Simulation summary

| compound | symmetry | theory | calculated VBM–CBM gap [eV] |
|---|---|---|---|
| Li10Be2O7 | P-1 | PBE | 5.0 |
| rhombohedral TlIF₆ | R3̄m | DD-r2SCANH with spin-orbit coupling | 5.8 |